First-principles data

tetragonal Ga2CuAsTe2 in I-4m2; hybrid DFT (HSE06); theoretical direct band gap: 0.928 eV
trigonal BiLaO2S in P3m1; DFT (PBEsol); theoretical bandgap: 2.5 eV
orthorhombic WFeB4 in Immm; hybrid DFT (HSE06) (remark: doubtful; without LO-TO splitting); maximum zone-center phonon frequency (no LO-TO splitting): 969 cm-1
triclinic Ag2BaGeSSe3 in P1, -1% uniaxial strain along [100]; GW (G0W0 from r2SCAN); theoretical direct band gap: 1.580 eV
Nb3CrC4 in Pm-3m; WC; magnetic moment per atom: 0.3 Bohr magnetons per atom
cubic RuBa2H6 in Fm-3m; WC; theoretical direct band gap: 2.059 eV
trigonal HgP2 in P-3m1; r2SCAN+rVV10; lowest ω_opt(Γ) (< 0 if imaginary): 16.15 cm-1
Ca3ZnN2O in P4/mmm; hybrid DFT (HSE06); theoretical bandgap: 1.5 eV
NbCuNi6 in Cmmm, -3% biaxial strain in the (001) plane; DFT (r2SCAN); a: 4.946 Å; lattice constant b: 6.793 Å; c lattice constant: 5.268 Å; crystallographic density D_x: 9.543 g/cc; average distance from each atom to its closest neighbor: 2.456 Å; shortest Nb nearest-neighbour distance: 2.473 Å
rhombohedral Sn3S2SeTe3 in R3; rVV10; volume: 29 A^3/atom
tetragonal AlB3N4 in P-4m2, +1.2% biaxial strain in the (001) plane; DFT-LDA; theoretical bandgap: 3.3 eV
tetragonal Al3CuAg in I4mm; MACE-MPA-0 (machine-learned potential); enthalpy of formation: -0.1 eV/atom